{"formula": "c-Si", "case": "substitutional Cu atom, net spin 0 μB at charge -1 and 1 μB at charge -2", "xc": "r2SCAN", "remark": "the spin is unsure; such values missed their lab check", "lattice relaxation energy in charge state -1, starting from the relaxed structure of charge state -2 [eV]": 0.08, "S (q = -1, from the q = -2 geometry)": 3.6, "effective harmonic phonon energy of the q = -1 potential energy curve in the -1/-2 configuration coordinate diagram [meV]": 21, "lattice relaxation energy in charge state -2, starting from the relaxed structure of charge state -1 [eV]": 0.08, "S (q = -2, from the q = -1 geometry)": 3.9, "effective harmonic phonon energy of the q = -2 potential energy curve in the -1/-2 configuration coordinate diagram [meV]": 21}
{"formula": "SiH3(NMe2) adsorbed on hydroxylated monoclinic ZrO2(-111), with 4.5 bridging OH per nm²", "case": "coverage 0.75 per nm², intact", "xc": "r²SCAN+rVV10", "remark": "not checked against measurements; a bond of the surface opens", "adsorbate binding energy Eb (more negative = stronger binding) [eV]": -1.89}
{"formula": "the gas-phase abstraction RhCl(PF3)2 + CH3 → Rh(PF3)2 + CH3Cl", "xc": "transition-state theory with Eckart tunneling on ωB97M-V//ωB97X-D3(BJ)", "remark": "not checked against measurements", "log10 of the ratio of reaction rate to collision rate at 100 °C in the high-pressure limit": -7.2, "log10 of the ratio of reaction rate to collision rate at 200 °C in the high-pressure limit": -6.6, "log10 of the ratio of reaction rate to collision rate at 300 °C in the high-pressure limit": -6.1, "log10 of the ratio of reaction rate to collision rate at 400 °C in the high-pressure limit": -5.8}
{"formula": "amorphous ternary oxide containing indium and zinc in a mole ratio of 1 to 5", "case": "O atom (bonded to 1 In and 3 Zn; 3.13 Å from the defect) at an O vacancy holding one H (charge -1; as H on metal; the missing O was bonded to 4 Zn; nearest metals Zn at 1.8 Å, Zn at 1.9 Å, Zn at 2.1 Å, Zn at 2.7 Å and Zn at 3.1 Å)", "xc": "r2SCAN", "remark": "such values missed their lab check; a learned potential made the glass; it may ionize in a larger cell; metals trap two of the electrons, and in HSE06 such forms are almost never as stable as charge +1", "oxygen-17 quadrupolar coupling C_Q [MHz]": -1.81, "electric field gradient asymmetry parameter": 0.62}